First-principles data

[r2SCAN+rVV10] Sc-doped m-Hf₀.₅Zr₀.₅O₂ (P21/c), 6.25 cat% Sc, with 1.56% compensating O vacancies, lattice-matched to the polar phase's (001) plane under +1% biaxial strain, own minimum-energy orientation, cation disorder from a single Hf₁₅Zr₁₅Sc₂O₆₃ SQS: Q_Bader(Sc), mean = 2.11 e, Q_Bader(Hf), mean = 2.72 e, Q_Bader(Zr), mean = 2.68 e, Q_Bader(O), mean = -1.35 e